DFT results

[r2SCAN] Ba3 Ge2 O8 Sn1 (#164): conduction-band effective mass = 1.60 m0
[r2SCAN+U+rVV10] Cl6 Cr1 Pa1 (#12): conduction-band effective mass = 3.00 m0
[r2SCAN+rVV10] ZnSb2H4F16 (P-1): conduction-band effective mass = 0.82 m0
[r2SCAN] potassium formate (#63): conduction-band effective mass = 2.00 m0
[r2SCAN+rVV10] Bi1 Br1 Sr4 Te2 (#139): conduction-band effective mass = 0.36 m0
[r2SCAN+rVV10] Cs1 F1 H2 (#59): conduction-band effective mass = 0.82 m0
[r2SCAN+rVV10] HgInTeI (P3m1): conduction-band effective mass = 0.16 m0
[r2SCAN] Ba5 N5 Ta1 (#57): conduction-band effective mass = 0.52 m0
[r2SCAN] Li2 O6 Sn1 Te1 (#34): conduction-band effective mass = 0.46 m0
[r2SCAN+rVV10] C₂₈H₃₇N₃O₉ (#1): conduction-band effective mass = 8.60 m0
[r2SCAN+rVV10] Au1 Cs3 Te2 (#167): conduction-band effective mass = 0.38 m0
[r2SCAN] Ac1 O6 Se2 Tl1 (#148): conduction-band effective mass = 1.10 m0